r2SCAN with semicore states run on a-InGaZnO4 obtained at a quenching rate of 270 K ps⁻¹, Ga atom (bonded to 4 O at 1.82 to 1.91 Å), defect-free, quenched sample 6 (remark: such values missed their lab check; a learned potential made the glass) finished: ⁷¹Ga quadrupole coupling C_Q (eQV_zz/h) = -27.1 MHz